First-principles data

We ran PET-OMat-S (machine-learned potential) on a nanosheet of CdMnBr<sub>2</sub>Cl<sub>2</sub> and found that its energy of mixing from CdMnCl4 and CdMnBr4 as such sheets is -1.093 meV/atom.